{"compound": "Mo(321) slab with an AlF adsorbate layer", "system": "surface cell area 1.11 nm²", "method": "rev-vdW-DF2", "remark": "not checked against measurements", "average chemisorption or physisorption energy per adsorbate at 0.9 per nm², negative if bound [eV]": -3.05, "average chemisorption or physisorption energy per adsorbate at 5.4 per nm², negative if bound [eV]": -3.22, "average chemisorption or physisorption energy per adsorbate at 10.8 per nm², negative if bound [eV]": -3.10, "average chemisorption or physisorption energy per adsorbate at 12.6 per nm², negative if bound [eV]": -2.99, "average chemisorption or physisorption energy per adsorbate at 14.4 per nm², negative if bound [eV]": -2.90, "average chemisorption or physisorption energy per adsorbate at 16.2 per nm², negative if bound [eV]": -2.84}
{"compound": "tetragonal MoSi2(112) slab with Si termination and a CO adsorbate layer", "system": "surface cell area 1.24 nm²", "method": "optB88-vdW//rev-vdW-DF2", "remark": "not checked against measurements; at best metastable in rev-vdW-DF2; lies above a mixture of thinner and denser layers in rev-vdW-DF2", "average chemisorption or physisorption energy per adsorbate at 12.9 per nm², negative if bound [eV]": -0.38}
{"compound": "overlayer of AlCl on Al-terminated Al3Ti(110)", "system": "surface cell area 1.4 nm²", "method": "optB88-vdW//rev-vdW-DF2", "remark": "not checked against measurements; at best metastable in rev-vdW-DF2; lies above a mixture of thinner and denser layers in rev-vdW-DF2", "average chemisorption or physisorption energy per adsorbate at 4.3 per nm², negative if bound [eV]": -1.90}
{"compound": "Ir(111) surface with adsorbed 1,3-cyclohexadiene", "system": "1.61 nm² cell, chd: 1,3-cyclohexadiene", "method": "r2SCAN+rVV10//rev-vdW-DF2", "remark": "not checked against measurements; at best metastable in rev-vdW-DF2; a forced packing, past saturation", "average chemisorption or physisorption energy per adsorbate at 4.3 per nm², negative if bound [eV]": -1.20, "average chemisorption or physisorption energy per adsorbate at 5.6 per nm², negative if bound [eV]": 0.03}